Computed values

ZrTi3Au4 (P4mm), neutral O interstitial, 32-atom cell, from the pure elements
functional: HSE06
remark: doubtful: it includes the strain energy of another functional's geometry
formation energy: -4.5 eV

strontium calcium uranium oxide (SrCaU2O8) (P2/m, monoclinic), neutral missing O atom (site 3 of 4), 24-atom cell, from the pure elements
functional: HSE06
remark: doubtful: it includes the strain energy of another functional's geometry
formation energy: 1.8 eV

Pt-Cu compound Pt7Cu4 (P-1, triclinic), neutral missing Pt atom (site 2 of 4), 33-atom cell, Cu-rich
functional: r2SCAN
formation energy: 1.0 eV

Pb2CdSnS4 (Pmm2), neutral Sn-on-Pb antisite (site 1 of 2), 32-atom cell, from the pure elements
functional: HSE06
remark: doubtful: it includes the strain energy of another functional's geometry
formation energy: 0.4 eV

Hf6C3N2O (P-1, triclinic), neutral missing N atom, 36-atom cell, from the pure elements
functional: BEEF-vdW
remark: doubtful: it includes the strain energy of another functional's geometry
formation energy: 3.2 eV

RuI3 (P63/mcm), neutral O interstitial, 24-atom cell, I-rich
functional: vdW-DF-cx
remark: doubtful: it includes the strain energy of another functional's geometry
formation energy: -0.4 eV

hafnium niobium vanadium nitride (Hf2NbVN4) (Cm, monoclinic), neutral missing vanadium atom, 32-atom cell, from the pure elements
functional: HSE06
remark: doubtful: it includes the strain energy of another functional's geometry
formation energy: 1.0 eV

MoRuRhCo (Pm), neutral Mo vacancy (site 2 of 2), 32-atom cell, from the pure elements
functional: PET-OMat-S (machine-learned potential)
formation energy: 3.0 eV